Simulation summary

Task: estimate the ωB97M-V/SMD//B3LYP-D4 with no outer waters result for the aqueous equilibrium [CeF3(H2O)3] + F⁻ ⇌ [CeF4(H2O)2]⁻ + H2O (remark: this method missed its lab check; the method's mean absolute error on like measurements is 8.1 log units).
Answer: log10 of the binding constant at 25 °C 10.9 and standard Gibbs energy of reaction at 25 °C -62.2 kJ/mol

Task: estimate the r2SCAN-D4/SMD//B3LYP-D4 with 12 explicit outer waters result for the formation of [CrCl(H<sub>2</sub>O)<sub>5</sub>]²⁺ from [Cr(H<sub>2</sub>O)<sub>6</sub>]³⁺ and Cl⁻ in aqueous solution with release of H<sub>2</sub>O (remark: the same calculation in ωB97M-V/SMD missed its lab check; the method's mean absolute error on like measurements is 1.9 log units).
Answer: log10 of the binding constant at 25 °C -0.8

Q: What does PBE0-D3(BJ)/SMD//B3LYP-D4 with no outer waters give for the formation of the neutral aqueous complex [MnCl<sub>2</sub>(H<sub>2</sub>O)<sub>4</sub>] from [MnCl(H<sub>2</sub>O)<sub>5</sub>]⁺ and Cl⁻ with release of H<sub>2</sub>O (remark: the same calculation in ωB97M-V/SMD missed its lab check; the method's mean absolute error on like measurements is 8.8 log units)?
A: The log10 of the binding constant at 25 °C is 6.2.

Q: What does DLPNO-CCSD(T)/CBS//B3LYP-D4 plus ωB97M-V/SMD solvation with no outer waters give for the binding of the C<sub>2</sub>H<sub>2</sub>N<sub>3</sub>⁻ anion to [Zn(H<sub>2</sub>O)<sub>6</sub>]²⁺ yielding [Zn(C<sub>2</sub>H<sub>2</sub>N<sub>3</sub>)(H<sub>2</sub>O)<sub>5</sub>]⁺ + H<sub>2</sub>O in water (ligand, in any protonation state: 1,2,3-triazole) (remark: the same calculation in ωB97M-V/SMD missed its lab check; the method's mean absolute error on like measurements is 9.5 log units)?
A: The log10 of the binding constant at 25 °C is 8.3.

Task: estimate the r2SCAN-D4/SMD//B3LYP-D4 with 12 explicit outer waters result for the conversion of [Cu(H<sub>2</sub>O)<sub>6</sub>]²⁺ to [CuI(H<sub>2</sub>O)<sub>4</sub>]⁺ in water by uptake of one I⁻ ion and loss of 2 H<sub>2</sub>O (remark: the same calculation in ωB97M-V/SMD missed its lab check; the method's mean absolute error on like measurements is 1.9 log units).
Answer: log10 of the binding constant at 25 °C 3.0

Task: estimate the ωB97M-V/SMD//B3LYP-D4 with no outer waters result for the reaction of [IrCl₂(H₂O)₄]⁺ with Cl⁻ in water to give dissolved [IrCl₃(H₂O)₃] and H₂O (remark: this method missed its lab check; the method's mean absolute error on like measurements is 8.1 log units).
Answer: log10 of the binding constant at 25 °C 12.2 and standard Gibbs energy of reaction at 25 °C -69.9 kJ/mol

Q: What does PBE0-D3(BJ)/SMD//B3LYP-D4 with 12 explicit outer waters give for the complexation equilibrium [Fe(H<sub>2</sub>O)<sub>6</sub>]²⁺ + Cl⁻ ⇌ [FeCl(H<sub>2</sub>O)<sub>5</sub>]⁺ + H<sub>2</sub>O in water (remark: the same calculation in ωB97M-V/SMD missed its lab check; the method's mean absolute error on like measurements is 2.2 log units)?
A: The log10 of the binding constant at 25 °C is -0.7.

Q: What does ωB97M-V/SMD//B3LYP-D4 with no outer waters give for the formation of the neutral aqueous complex [InCl<sub>3</sub>(H<sub>2</sub>O)<sub>3</sub>] from [InCl<sub>2</sub>(H<sub>2</sub>O)<sub>4</sub>]⁺ and Cl⁻ with release of H<sub>2</sub>O (remark: this method missed its lab check; the method's mean absolute error on like measurements is 8.1 log units)?
A: The log10 of the binding constant at 25 °C is 9.3 and the standard Gibbs energy of reaction at 25 °C is -53.1 kJ/mol.

Task: estimate the PBE0-D3(BJ)/SMD//B3LYP-D4 with no outer waters result for the aqueous equilibrium [AuI2]⁻ + I⁻ ⇌ [AuI3]²⁻ (remark: the same calculation in ωB97M-V/SMD missed its lab check; the method's mean absolute error on like measurements is 8.8 log units).
Answer: log10 of the binding constant at 25 °C -5.3

Task: estimate the r2SCAN-D4/SMD//B3LYP-D4 with 12 explicit outer waters result for the aqueous equilibrium [FeCl(H2O)5]²⁺ + Cl⁻ ⇌ [FeCl2(H2O)4]⁺ + H2O (remark: the same calculation in ωB97M-V/SMD missed its lab check; the method's mean absolute error on like measurements is 1.9 log units).
Answer: log10 of the binding constant at 25 °C -1.8

Task: estimate the ωB97M-V/SMD//B3LYP-D4 with no outer waters result for the formation of [Ru(C<sub>3</sub>H<sub>4</sub>N<sub>2</sub>)(H<sub>2</sub>O)<sub>5</sub>]²⁺ from [Ru(H<sub>2</sub>O)<sub>6</sub>]²⁺ and C<sub>3</sub>H<sub>4</sub>N<sub>2</sub> in aqueous solution with release of H<sub>2</sub>O (ligand, in any protonation state: imidazole) (remark: this method missed its lab check; the method's mean absolute error on like measurements is 8.1 log units).
Answer: log10 of the binding constant at 25 °C 9.2 and standard Gibbs energy of reaction at 25 °C -52.5 kJ/mol

Q: What does ωB97M-V/SMD//B3LYP-D4 with 12 explicit outer waters give for the reaction of [Ru(H<sub>2</sub>O)<sub>6</sub>]³⁺ with HO<sub>2</sub>⁻ in water to give [Ru(HO<sub>2</sub>)(H<sub>2</sub>O)<sub>5</sub>]²⁺ and H<sub>2</sub>O (ligand, in any protonation state: peroxide) (remark: this method missed its lab check; the method's mean absolute error on like measurements is 1.8 log units)?
A: The log10 of the binding constant at 25 °C is 13.6 and the standard Gibbs energy of reaction at 25 °C is -77.8 kJ/mol.